DFT results

crystal, case, functional, remark, Δns in the atomic sphere relative to the same atom without the defect
"amorphous mixed oxide of indium, gallium and zinc in the atomic proportions 2:3:1", "In atom (with a share of the trapped electrons; neighbours O at 2.12, 2.19, 2.32 and 2.59 Å; nearest metal Ga at 2.76 Å; 2.91 Å from the defect) at interstitial H (charge -1; as a hydroxyl; nearest metals In at 2.6 Å, In at 2.7 Å, In at 2.7 Å, In at 2.8 Å and In at 2.9 Å)", DFT-r2SCAN, "a learned potential made the glass; it may ionize in a larger cell; metals trap two of the electrons, and in HSE06 such forms are almost never as stable as charge +1; includes a lasting rearrangement of the glass", 0.25
"amorphous mixed oxide of indium, gallium and zinc in the atomic proportions 1:2:1", "In atom (with a share of the trapped electrons; neighbours O at 2.13, 2.19 and 2.25 Å; nearest metal Ga at 2.88 Å; 2.83 Å from the defect) at interstitial H (charge -1; as a hydroxyl; nearest metals Ga at 2.4 Å, Ga at 2.4 Å, In at 2.8 Å, Ga at 2.9 Å and Ga at 3.0 Å)", DFT-r2SCAN, "a learned potential made the glass; it may ionize in a larger cell; metals trap two of the electrons, and in HSE06 such forms are almost never as stable as charge +1; includes a lasting rearrangement of the glass", 0.29
non-crystalline Ga-Zn oxide of metal composition Ga:Zn = 1:1, "Zn atom (with a share of the trapped electrons; neighbours O at 2.02, 2.06 and 2.09 Å; nearest metal Ga at 2.52 Å; 1.53 Å from the defect) at an O vacancy (charge 0; the missing O was bonded to 2 Ga and 1 Zn; nearest metals Zn at 1.5 Å, Ga at 1.6 Å, Ga at 2.5 Å, Zn at 3.0 Å and Ga at 3.3 Å)", DFT-r2SCAN, a learned potential made the glass, 0.07
non-crystalline Ga-Zn oxide of metal composition Ga:Zn = 2:1, "Ga atom (with a share of the trapped electrons; neighbours O at 1.88, 1.89 and 1.93 Å; nearest metal Ga at 2.56 Å; 1.65 Å from the defect) at an O vacancy (charge 0; the missing O was bonded to 2 Ga and 1 Zn; nearest metals Ga at 1.4 Å, Ga at 1.6 Å, Zn at 2.4 Å, Ga at 3.1 Å and Ga at 3.3 Å)", DFT-r2SCAN, a learned potential made the glass, 0.07
amorphous In-Zn oxide (In:Zn = 1:3), "Zn atom (with a share of the trapped electrons; neighbours O at 2.03 and 2.10 Å; H at 1.58 Å; nearest metal Zn at 2.66 Å; 1.28 Å from the defect) at an O vacancy holding one H (charge -1; as H on metal; the missing O was bonded to 1 In and 3 Zn; nearest metals Zn at 1.3 Å, In at 2.0 Å, Zn at 2.1 Å, Zn at 2.3 Å and Zn at 3.1 Å)", DFT-r2SCAN, "a learned potential made the glass; it may ionize in a larger cell; metals trap two of the electrons, and in HSE06 such forms are almost never as stable as charge +1", 0.09